## tetragonal Na2InBS4 (I-4, no. 82)
r²SCAN results
calculated smallest direct gap: 3.110 eV

## trigonal Ti2N2O (P-3m1, no. 164)
PBEsol results
calculated smallest direct gap: 0.711 eV

## Hf2Se5S (Pm)
HSEsol results
calculated smallest direct gap: 1.268 eV

## In2Te3 (Imm2)
HSE06+D3(BJ) results
calculated smallest direct gap: 0.981 eV
lab value: In2Te3 (F-43m): smallest direct gap 1.14 eV (298 K)

## trigonal ordered CdS0.5Se0.5 (P3m1, no. 156)
GW (G0W0 from PBE) results
calculated smallest direct gap: 1.524 eV

## Bi4As2Se3 (P-3m1)
rev-vdW-DF2 results
remark: doubtful: the gap is so narrow that the bands may be crossed or inverted
calculated smallest direct gap: 0.079 eV

## triclinic C10H10Cl2CdN6O2 (P-1, no. 2), biaxial ε∥ = +2.4%, (001) plane
HSE06+D3 results
calculated smallest direct gap: 4.021 eV

## monoclinic Ag2CdSiSTe3 (Cm, no. 8)
PBEsol results
calculated smallest direct gap: 0.377 eV

## trigonal ordered Ba0.5Sr0.5SeO4 (P-3m1, no. 164)
LDA results
calculated smallest direct gap: 3.829 eV

## triclinic C8H12N4 (P-1, no. 2)
LDA results
calculated smallest direct gap: 2.950 eV

## orthorhombic BaP2O4H4 (Ccce, no. 68), [001] axis strained uniaxially by -1%
rev-vdW-DF2 results
calculated smallest direct gap: 5.193 eV

## rhombohedral caesium hexafluorobromate (R-3m, no. 166), [0001] axis strained uniaxially by -1.5%
DD-PBE0 results
calculated smallest direct gap: 7.758 eV

## monoclinic BaTiAs2O8 (C2/m, no. 12)
DD-PBE0 results
calculated smallest direct gap: 5.338 eV
median energy of the optical transitions: 11.82 eV

## rhombohedral Cd3Sn2SSe4 (R3m, no. 160), with the lattice vectors of Cd3Zn2SSe4
TASK results
calculated smallest direct gap: 1.171 eV

## trigonal CdMg5S6 (P3m1, no. 156)
HSE06 results
calculated smallest direct gap: 3.412 eV
shear modulus (Hill average): 20.67 GPa
Young's modulus (Hill average): 55.61 GPa
elastic constant C11: 94.08 GPa
elastic constant C12: 45.69 GPa
elastic constant C13: 39.40 GPa

## monoclinic NaTiSe4 (P21/c, no. 14)
DSH results
calculated smallest direct gap: 1.972 eV

## wurtzite aluminium phosphide (P63mc, no. 186), -2.25% (0001) biaxial strain, out-of-plane dimension fixed
LDA results
calculated smallest direct gap: 2.664 eV
lab value: unstrained AlP (F-43m): smallest direct gap 3.6 eV (298 K)

## orthorhombic Cs3KRb2Se6 (Imm2, no. 44)
B1WC results
calculated smallest direct gap: 2.574 eV

## monoclinic Sr2Sn3O8 (C2/m, no. 12)
HSE06 results
calculated smallest direct gap: 4.505 eV

## triclinic C26H10N4 (P-1, no. 2)
r2SCAN50 results
remark: doubtful: the k-mesh, or the interpolation on it, may be too coarse
calculated smallest direct gap: 2.632 eV

## orthorhombic BaPdS2 (Cmcm, no. 63), -3% (001) biaxial strain, out-of-plane dimension fixed
rSCAN results
calculated smallest direct gap: 0.586 eV

## tetragonal AgCuIn2S4 (I-42m, no. 121), [001], [110] shear strain component = +2.25%
HSE06 results
calculated smallest direct gap: 1.210 eV
median energy of the optical transitions: 6.517 eV
energy relative to the unstrained cell: 1.043 meV/atom
shear stress: 0.681 GPa

## rhombohedral NaScS2 (R-3m, no. 166), [11-20] axis strained uniaxially by -3%
DD-r2SCANH results
calculated smallest direct gap: 3.752 eV

## rhombohedral indium(III) fluoride (R-3c, no. 167)
WC results
calculated smallest direct gap: 4.317 eV
lab value: band gap 8.2 eV

## monoclinic Zn2MoO4 (C2/c, no. 15), [010] axis strained uniaxially by +1.2%
HSE06 results
calculated smallest direct gap: 1.149 eV

## orthorhombic carbon diselenide (Cmce, no. 64)
DD-r2SCANH results
calculated smallest direct gap: 4.365 eV

## tetragonal Cu2CdSiSe4 (I-42m, no. 121)
PBE0 results
calculated smallest direct gap: 2.154 eV
median energy of the optical transitions: 6.405 eV

## monoclinic LaCN2Cl (P21/m, no. 11), biaxial ε∥ = -2.4%, (001) plane
HSE06@PBE results
calculated smallest direct gap: 5.516 eV

## triclinic C6F8O4 (P-1, no. 2), at 1.5 GPa
TPSSh results
calculated smallest direct gap: 4.110 eV

## trigonal ordered In0.875Ga0.125Se0.625S0.375 (P3m1, no. 156), at 1.5 GPa
r2SCANh results
calculated smallest direct gap: 1.283 eV

## monoclinic YAgTe2 (C2/m, no. 12)
r²SCAN results
calculated smallest direct gap: 1.365 eV

## C20H20S2 (P-1), at 2 GPa
r2SCAN+D4 results
calculated smallest direct gap: 2.773 eV